Simulation summary

methylated a-SiO2 (SiOCH model) with 2.8 Si-CH3 and 1.4 OH per nm², reaction tBuCOOH → C5H10O2(CH3)* (in which the surface's Si-C bond parts, with what it took from the surface in brackets; tBuCOOH = pivalic acid), 10 Pa gas pressure, 1.45 nm² cell; transition-state theory on ωB97M-V//r2SCAN+rVV10 (remark: r2SCAN+rVV10 missed its lab check on sticking probabilities; one patch of a glass that a learned potential made; the slab may have a lower form; with estimated vibrations); log10 of the surface reaction rate constant relative to the adsorbed state, k in s⁻¹, T = 250 °C -20.1
amorphous Si3N4 with 4.3 NH2 and 4.3 NH per nm², reaction [C5H7O2]* + WF6 → F* + [C5H7O2]WF5 at a full inhibitor layer of acetylacetone (enol) (bound by Hacac + NH2* → C5H7O2* + NH3; 3.4 per nm²), less one molecule per cell,, 1.16 nm² cell, gas at 10 Pa; transition-state theory on HSE06-D3(BJ)//r2SCAN+rVV10 (remark: not checked against measurements; from a constrained structure, not a true saddle; its edge-sharing tetrahedra may be unusually reactive; one patch of a glass that a learned potential made; the slab has a lower form; with estimated vibrations); log10 of the surface reaction rate constant relative to the adsorbed state, k in s⁻¹, T = 400 °C -7.5